formula	system	functional	remark	log10 of the uptake rate on Ru(0001) over that on SiOCH (150 °C)
clean Ru(0001) vs. SiOCH modelled as methylated a-SiO2 with 2.8 Si-CH3/nm² and 1.4 OH/nm²	initial uptake of tricarbonyl(trimethylenemethane)ruthenium after the inhibitor bis(dimethylamino)dimethylsilane (100 Pa; a layer with a one-molecule gap in each cell wherever it stays, which leaves SiOCH with none), precursor at 10 Pa	transition-state theory on rev-vdW-DF2//r2SCAN+rVV10 (no better than guessing on published processes)	this method missed its lab check on sticking probabilities; first steps on ideal surfaces, not a film's selectivity; one patch of a glass that a learned potential made; the slab may have a lower form; this approach missed its lab check on selectivity; uptake on Ru(0001) may be too high; uptake on SiOCH may be too low	11.3